{"compound": "Pt3V2Zn", "space_group": "P4/mmm, No. 123", "system": "-0.8% biaxial strain in the (110) plane", "method": "DFT-r2SCAN", "strain normal to the (110) plane [%]": 0.862}